We ran r²SCAN on substitutional F on the O site in amorphous In-Zn-O (In:Zn = 1:5) (mean across sites) (remark: a learned potential made the glass; not checked against measurements; a lower hop is often missed; one hop doesn't show how mobile it is; the sites that gave a value needn't be typical) and found that its minimum single-hop activation energy for F migration, q = +1 is 1.55 eV.
When an intact N2 molecule in the interstitial space of amorphous In–Ga–Zn oxide (In/Ga/Zn = 1/1/4) (mean over sites next to voids) is calculated with HISS (remark: a learned potential made the glass; not checked against measurements; a lower hop is often missed; one hop doesn't show how mobile it is), the lowest E_m (single N2 hop, q = 0) is 1.76 eV.
We ran HSE06 on O_i in a-In-Ga-O (In:Ga = 1:5) (mean over 5 sites with 3 Ga around the defect's anion) (remark: a learned potential made the glass; not checked against measurements; a lower hop is often missed) and found that its lowest single-hop barrier (charge -2, the spare oxide ion moves on) is 0.90 eV.
When F at an interstitial site in amorphous In-Ga-Zn oxide (In:Ga:Zn = 10:1:1 at. ratio) (mean across sites) is calculated with HSE06 (remark: a learned potential made the glass; not checked against measurements; a lower hop is often missed; one hop doesn't show how mobile it is; the sites that gave a value needn't be typical), the minimum single-hop activation energy for F migration, q = -1 is 1.16 eV.
When an O vacancy holding one H in amorphous In-Mg oxide (In:Mg = 5:1) (mean over sites) is calculated with HSE06 (relaxed in HSE06) (remark: a learned potential made the glass; not checked against measurements; in r2SCAN it would probably ionise first at some sites), the lowest saddle-point energy relative to the initial site for one H hop between metals, q = +1 is 1.22 eV.
When substitutional Cl on the O site in amorphous In-Ga-O (In:Ga = 1:2) (mean across sites) is calculated with HSE06 (remark: a learned potential made the glass; not checked against measurements; a lower hop is often missed; one hop doesn't show how mobile it is), the minimum single-hop activation energy for Cl migration, q = +1 is 1.97 eV.
When substitutional Cl on the O site in amorphous In-Ga-O (In:Ga = 3:1) (mean across sites) is calculated with HSE06 (remark: a learned potential made the glass; not checked against measurements; a lower hop is often missed; one hop doesn't show how mobile it is), the minimum single-hop activation energy for Cl migration, q = +1 is 1.29 eV.
We ran HISS on a-SnO2 with interstitial H (mean across sites) (remark: a learned potential made the glass; not checked against measurements; only 6 of 18 sites gave a value; in r2SCAN it would probably ionise first at some sites) and found that its lowest saddle-point energy relative to the initial site for one H hop between metals, q = -1 is 0.89 eV.
When F_i in a-Ga-Zn-O (Ga:Zn = 1:5) (mean over 5 sites with 2 Zn around the defect's anion) is calculated with HSE06 (remark: a learned potential made the glass; not checked against measurements; a lower hop is often missed; one hop doesn't show how mobile it is), the minimum single-hop activation energy for F migration, q = -1 is 0.84 eV.
We ran DD-PBE0 on H_i in a-In-Si-O (In:Si = 5:1) (mean across sites) (remark: a learned potential made the glass; not checked against measurements; in r2SCAN it would probably ionise first at some sites) and found that its lowest saddle-point energy relative to the initial site for one H hop between metals, q = -1 is 0.78 eV.
We ran DD-PBE0 on O_i in a-In-Zn-O (In:Zn = 5:1) (mean across sites) (remark: a learned potential made the glass; not checked against measurements; it may sooner change its charge at most sites; a lower hop is often missed) and found that its lowest single-hop barrier (charge -2, the spare oxide ion moves on) is 0.86 eV and its lowest single-hop barrier (charge 0, the O-O bond passes to another pair of O) is 1.52 eV.
When an O vacancy holding one H in amorphous In-Nb oxide (In:Nb = 5:1) (mean over sites) is calculated with HSE06 (relaxed in HSE06) (remark: a learned potential made the glass; not checked against measurements), the lowest E_b, metal-bound H → OH, single hop, charge +1 is 1.31 eV and the lowest saddle-point energy relative to the initial site for one H hop between metals, q = +1 is 1.49 eV.
When O vacancy in amorphous Sn–Zn–O with a cation ratio Sn:Zn of 2:1 (mean across sites) is calculated with HSE06 (relaxed in HSE06) (remark: a learned potential made the glass; not checked against measurements), the minimum activation energy for a single vacancy jump, charge state +2 is 0.70 eV.